Calculated properties

compound & symmetry & case & theory & distance from the Pt atom to its nearest neighbour, O (charge +1) [Å] & displacement of the Pt atom from the lattice site (charge +1) [Å] & distance from the Pt atom to its nearest neighbour, O (charge 0) [Å] & displacement of the Pt atom from the lattice site (charge 0) [Å] & distance from the Pt atom to its nearest neighbour, O (charge -2) [Å] & displacement of the Pt atom from the lattice site (charge -2) [Å] \\
\hline
rhombohedral Pb$_2$ZrTiO$_6$ & No. 160 & Pt$_{Ti}$ & r²SCAN & 1.95 & 0.12 & 2.00 & 0.12 & 2.00 & 0.75 \\